Simulation summary

band alignment (HSE06, as a correction to r²SCAN) predicts that a BaLa₇Mg₅Nb₃O₂₄(210) slab [P1, No. 1] has a barrier for electrons from InP by HSE06 of 2.16 eV, a barrier for holes from InP by HSE06 of 1.33 eV and a limiting barrier from InP by HSE06 at the most stable face of 1.33 eV.
band alignment (HSE06, as a correction to r²SCAN) gives the (100) surface of Ca3Mn2O7 [Cmc21] a barrier for electrons from InP by HSE06 of 1.86 eV, a barrier for holes from InP by HSE06 of -0.53 eV and a limiting barrier from InP by HSE06 at the most stable face of -0.53 eV.
band alignment (HSE06, as a correction to r²SCAN) gives the (10-1) surface of two-layer pseudowollastonite (CaSiO3) [C2/c] a barrier for electrons from InP by HSE06 of 2.24 eV, a barrier for holes from InP by HSE06 of 2.95 eV and a limiting barrier from InP by HSE06 at the most stable face of 2.24 eV.
band alignment (HSE06, as a correction to r²SCAN) gives an Y₂GeO₅(100) slab [C2/c, No. 15] (remark: about 0.7 eV less on a face of like energy) a barrier for electrons from InP by HSE06 of 2.91 eV.
band alignment (HSE06, as a correction to r²SCAN+U) gives a CaWO₄(001) slab [I4₁/a, No. 88] a barrier for electrons from InP by HSE06 of 1.23 eV, a barrier for holes from InP by HSE06 of 3.10 eV and a limiting barrier from InP by HSE06 at the most stable face of 1.23 eV.
band alignment (HSE06, as a correction to r²SCAN+rVV10) predicts that a double perovskite Sr₂CuTeO₆(110) slab (against: InP) (remark: about 1.0 eV less on a face of like energy) has a barrier for electrons from InP by HSE06 of 2.07 eV.
band alignment (HSE06, as a correction to r²SCAN) gives the (0001) surface of BaTa2O6 [P-31m] (remark: about 2.6 eV less on a face of like energy) a barrier for electrons from InP by HSE06 of 4.80 eV.
band alignment (HSE06, as a correction to r²SCAN) predicts that a Pr₂Te₄O₁₁(001) slab [C2/c, No. 15] (remark: 4f levels left out) has a barrier for electrons from InP by HSE06 of 2.71 eV, a barrier for holes from InP by HSE06 of 0.70 eV and a limiting barrier from InP by HSE06 at the most stable face of 0.70 eV.
band alignment (HSE06, as a correction to r²SCAN) gives a zircon-type ScVO₄(100) slab [I4₁/amd, No. 141] a barrier for electrons from InP by HSE06 of -0.44 eV, a barrier for holes from InP by HSE06 of 3.25 eV and a limiting barrier from InP by HSE06 at the most stable face of -0.44 eV.
band alignment (HSE06, as a correction to r²SCAN) predicts that a Gd₃GaO₆(110) slab [Cmc2₁, No. 36] has a barrier for electrons from InP by HSE06 of 3.39 eV, a barrier for holes from InP by HSE06 of 0.54 eV and a limiting barrier from InP by HSE06 at the most stable face of 0.54 eV.
band alignment (HSE06, as a correction to r²SCAN+rVV10) gives a Sr₄Zr₃TiO₁₂(001) slab [P1̄, No. 2] (against: InP) (remark: from the mean of two faces 1.9 eV apart; about 1.5 eV less on a face of like energy) a barrier for electrons from InP by HSE06 of 2.65 eV.